DFT results

r2SCAN with HSE06's shift predicts that amorphous Ge32Se68 (remark: a learned potential made the glass; this method failed a lab check: Tauc gap, between like materials) has a calculated Tauc band gap of 1.36 eV.

r2SCAN with HSE06's shift gives amorphous Al65Bi35 oxide (remark: a learned potential made the glass) a calculated Tauc band gap of 3.88 eV and a n at 633 nm of 2.022.

r2SCAN with HSE06's shift predicts that amorphous Ti73Al18Si9 oxide (remark: a learned potential made the glass) has a calculated Tauc band gap of 4.19 eV and a n at 633 nm of 2.184.

r2SCAN with HSE06's shift predicts that a-La0.49Al0.23Zr0.16Sc0.12O1.58 (remark: a learned potential made the glass) has a calculated Tauc band gap of 5.38 eV and a n at 633 nm of 2.015.

r2SCAN with HSE06's shift gives amorphous Ge50In20Te30 (remark: a learned potential made the glass; this method failed a lab check: Tauc gap, between like materials) a calculated Tauc band gap of 0.267 eV.

r2SCAN with HSE06's shift predicts that a-Bi0.61Al0.32Ta0.07O1.57 (remark: a learned potential made the glass) has a calculated Tauc band gap of 3.47 eV and a n at 633 nm of 2.218.

r2SCAN with HSE06's shift gives a-Sn0.49In0.35Ge0.16O1.825 (remark: a learned potential made the glass) a calculated Tauc band gap of 2.36 eV and a n at 633 nm of 2.055.

r2SCAN with HSE06's shift predicts that a-Zr0.65Hf0.21Nb0.14O2.07 (remark: a learned potential made the glass) has a calculated Tauc band gap of 4.42 eV and a n at 633 nm of 2.197.

r2SCAN with HSE06's shift gives amorphous Si70B30 oxynitride with 19% N (remark: a learned potential made the glass) a calculated Tauc band gap of 5.54 eV and a n at 633 nm of 1.524.

r2SCAN with HSE06's shift predicts that a-Si0.3Ga0.29Sn0.21In0.2O1.755 (remark: a learned potential made the glass) has a calculated Tauc band gap of 3.32 eV and a n at 633 nm of 1.829.

r2SCAN with HSE06's shift predicts that a-SiBaOxNy (Si:Ba = 75:25, O:N = 64:36) (remark: a learned potential made the glass) has a calculated Tauc band gap of 4.93 eV and a n at 633 nm of 1.742.

r2SCAN with HSE06's shift gives amorphous As19Si18Se45Te18 (remark: a learned potential made the glass; this method failed a lab check: Tauc gap, between like materials) a calculated Tauc band gap of 1.49 eV.

r2SCAN with HSE06's shift gives a-AlHfLaOxNy (Al:Hf:La = 54:37:9, O:N = 85:15) (remark: a learned potential made the glass) a calculated Tauc band gap of 4.48 eV and a n at 633 nm of 1.990.

r2SCAN with HSE06's shift predicts that amorphous Sb33Te67 (remark: a learned potential made the glass; this method failed a lab check: Tauc gap, between like materials) has a calculated Tauc band gap of 0.587 eV.

r2SCAN with HSE06's shift gives amorphous Hf61Ta39 oxide (remark: a learned potential made the glass) a calculated Tauc band gap of 4.93 eV and a n at 633 nm of 2.122.

r2SCAN with HSE06's shift gives a-Al0.41La0.31Hf0.28O1.64 (remark: a learned potential made the glass) a calculated Tauc band gap of 5.79 eV and a n at 633 nm of 1.928.

r2SCAN with HSE06's shift gives a-Hf0.77Al0.18Si0.05O1.91 (remark: a learned potential made the glass) a calculated Tauc band gap of 5.64 eV and a n at 633 nm of 1.995.

r2SCAN with HSE06's shift gives a-ZrYOxNy (Zr:Y = 64:36, O:N = 92:8) (remark: a learned potential made the glass) a calculated Tauc band gap of 4.00 eV and a n at 633 nm of 2.173.

r2SCAN with HSE06's shift gives a-Hf0.88Ti0.12O2 (remark: a learned potential made the glass) a calculated Tauc band gap of 4.25 eV and a n at 633 nm of 2.153.

r2SCAN with HSE06's shift predicts that a-SiBOxNy (Si:B = 78:22, O:N = 55:45) (remark: a learned potential made the glass) has a calculated Tauc band gap of 4.93 eV and a n at 633 nm of 1.706.

r2SCAN with HSE06's shift gives a-BCaOxNy (B:Ca = 63:37, O:N = 76:24) (remark: a learned potential made the glass) a calculated Tauc band gap of 4.91 eV and a n at 633 nm of 1.724.

r2SCAN with HSE06's shift predicts that a-AlBOxNy (Al:B = 61:39, O:N = 77:23) (remark: a learned potential made the glass) has a calculated Tauc band gap of 5.52 eV and a n at 633 nm of 1.707.

r2SCAN with HSE06's shift gives a-Ti0.85Ta0.08Hf0.07O2.04 (remark: a learned potential made the glass) a calculated Tauc band gap of 4.01 eV and a n at 633 nm of 2.370.

r2SCAN with HSE06's shift gives a-Zr0.89Sr0.11O1.89 (remark: a learned potential made the glass) a calculated Tauc band gap of 5.16 eV and a n at 633 nm of 2.145.

r2SCAN with HSE06's shift gives a-Si0.45Al0.4Ti0.15O1.8 (remark: a learned potential made the glass) a calculated Tauc band gap of 4.60 eV and a n at 633 nm of 1.635.

r2SCAN with HSE06's shift predicts that non-crystalline Si0.5Hf0.19Zr0.18Ta0.13O2.06 (remark: a learned potential made the glass) has a calculated Tauc band gap of 5.39 eV and a n at 633 nm of 1.788.

r2SCAN with HSE06's shift gives a-Si0.11Te0.89O2 (remark: a learned potential made the glass) a calculated Tauc band gap of 3.57 eV and a n at 633 nm of 2.105.

r2SCAN with HSE06's shift predicts that 76.9SnO₂·9.9Ga₂O₃·13.2HfO₂ glass (remark: a learned potential made the glass) has a calculated Tauc band gap of 2.66 eV and a n at 633 nm of 2.062.

r2SCAN with HSE06's shift gives amorphous La71Al20Si9 oxide (remark: a learned potential made the glass) a calculated Tauc band gap of 5.42 eV and a n at 633 nm of 1.963.

r2SCAN with HSE06's shift gives amorphous Si37Ge11Se39Te13 (remark: a learned potential made the glass; this method failed a lab check: Tauc gap, between like materials) a calculated Tauc band gap of 1.48 eV.

r2SCAN with HSE06's shift gives a-Si0.5P0.25Ti0.25O2.125 (remark: a learned potential made the glass) a calculated Tauc band gap of 4.61 eV and a n at 633 nm of 1.652.

r2SCAN with HSE06's shift predicts that a-Ge0.45Sb0.22Se0.33 (remark: a learned potential made the glass; this method failed a lab check: Tauc gap, between like materials) has a calculated Tauc band gap of 0.459 eV.